DFT results

Task: estimate the r²SCAN+U result for triclinic Bi2MnPd3O8 in P-1.
Answer: n(Bi 6s) per atom summed over filled states 1.8, DOS-weighted average of E − EF over occupied Bi 6s states -9.55 eV, n(Bi 6p) per atom summed over filled states 1.4, DOS-weighted average of E − EF over occupied Bi 6p states -4.67 eV, n(Mn 3d) per atom summed over filled states 4.9 and DOS-weighted average of E − EF over occupied Mn 3d states -4.59 eV

Q: What does DFT-r2SCAN give for cubic Sr3Pd6Al2 in Im-3m?
A: The n(Pd 4d) per atom summed over filled states is 9.5, the DOS-weighted average of E − EF over occupied Pd 4d states is -2.98 eV, the n(Al 3p) per atom summed over filled states is 2.2 and the DOS-weighted average of E − EF over occupied Al 3p states is -2.94 eV.

Q: What does DFT-r2SCAN give for triclinic ordered TiGe0.25Si1.75 in P-1?
A: The n(Si 3p) per atom summed over filled states is 2.8 and the DOS-weighted average of E − EF over occupied Si 3p states is -4.52 eV.

Task: estimate the r²SCAN+rVV10 result for monoclinic MgGeO3 in P21/m.
Answer: n(Ge 4s) per atom summed over filled states 0.5, centre of gravity of the occupied Ge 4s states with respect to the top of the valence band -6.88 eV, n(Ge 4p) per atom summed over filled states 1.0, centre of gravity of the occupied Ge 4p states with respect to the top of the valence band -3.77 eV, n(O 2p) per atom summed over filled states 5.2 and centre of gravity of the occupied O 2p states with respect to the top of the valence band -2.04 eV